PBEsol predicts that Cd<sub>2</sub>MgZnTe<sub>4</sub> (No. 111) has a mass density of 5.331 g/cm³, a mean NN distance of 2.699 Å, a Zn–neighbour distance averaged over the 4 closest atoms of 2.644 Å and a Mg–neighbour distance averaged over the 4 closest atoms of 2.779 Å.
r²SCAN predicts that La<sub>2</sub>B<sub>4</sub>O<sub>8</sub>BrCl (No. 1) has a mass density of 4.239 g/cm³, a mean NN distance of 1.679 Å, an a of 4.242 Å, a b of 6.640 Å, a c lattice constant of 8.335 Å and an average distance from Cl to the nearest atom of 2.932 Å.
PBE predicts that TiTaWMo (No. 35) has a computed bandgap energy of 0.00 eV.
PBE predicts that a neutral Mo vacancy (VMo) in D019 MoRh<sub>3</sub> (No. 194) (24-atom host supercell, Mo-rich regime) has an E<sub>form</sub> of 2.43 eV.
PBE predicts that a Mg dopant on a Cu site (MgCu) in copper gallium sulfide (No. 8) (doped with 25% magnesium and biaxially strained by -1% in the (10-10) plane) has an a of 6.917 Å, a b of 3.762 Å, a c lattice constant of 6.166 Å, a doped-site bond distance d<sub>avg</sub>, averaged over the 4 nearest neighbours of 2.441 Å and a ΔV<sub>atom</sub>/V<sub>atom</sub> of 4.151 %.
rev-vdW-DF2 predicts that MgZnHf<sub>4</sub>N<sub>6</sub>I<sub>2</sub> (No. 139) has a computed bandgap energy of 0.00 eV.
PBE gives a (001) film of vanadium dioxide (with a thickness of about 7 Å) a workfunction of 4.82 eV.
PET-OMat-S (machine-learned potential) gives MnCo<sub>3</sub> (No. 47) a lowest ω<sub>opt</sub>(Γ) (< 0 if imaginary) of 151.8 cm-1.
PBEsol gives Cl substituting for S in Pb2STe (R-3m) (1 in 7) an a of 4.394 Å, a c lattice constant of 21.31 Å, a doped-site bond distance d<sub>avg</sub>, averaged over the 6 nearest neighbours of 3.155 Å and a ΔV<sub>atom</sub>/V<sub>atom</sub> of 0.885 %.
PBEsol gives the (11-20) surface of silver subfluoride (Ag<sub>2</sub>F) (No. 164) (film thickness 4.4 Å) a mean density of states in a window of roughly ±0.2 eV centred on E<sub>F</sub> of 0.229 states/eV per atom.
PBEsol gives a Sn dopant on a Sb site (SnSb) in Ga<sub>3</sub>SbS<sub>4</sub> (No. 139) (on 1 of 4 sublattice sites) a mean density of states in a window of roughly ±0.4 eV centred on E<sub>F</sub> of 0.397 states/eV per atom.
LDA predicts that a H dopant on an O site (HO) (site 3 of 6) in Ta<sub>3</sub>NbO<sub>10</sub> (No. 38) (on 1 of 20 sublattice sites) (remark: doubtful: it includes the strain energy of another functional's geometry) has a substitution energy of 4.93 eV.
r²SCAN predicts that a neutral Se vacancy (VSe) (site 2 of 2) in Cd<sub>2</sub>SSe (No. 156) (32 atoms per supercell) has a computed widest gap in the density of states around E<sub>F</sub> of 1.325 eV and a computed gap between the highest occupied and lowest unoccupied levels of 1.325 eV.
r²SCAN gives SnGe<sub>3</sub>O<sub>8</sub> (No. 3) an a of 4.434 Å, a b of 5.432 Å, a c lattice constant of 4.903 Å, a mass density of 6.536 g/cm³, a mean NN distance of 1.881 Å and an interaxial angle β in the conventional cell of 91.30 degrees.
PBE gives a neutral Ti vacancy (VTi) (site 1 of 2) in HfZrTi<sub>2</sub>O<sub>8</sub> (No. 82) (24 atoms per supercell) a net spin magnetisation per cell of 4 Bohr magnetons and a maximum spin magnetic moment on a single atom of 0.573 Bohr magnetons.
SCAN predicts that Mg7ZnO8 (P2/m) has a computed widest gap in the density of states around E<sub>F</sub> of 4.678 eV and a computed gap between the highest occupied and lowest unoccupied levels of 4.678 eV.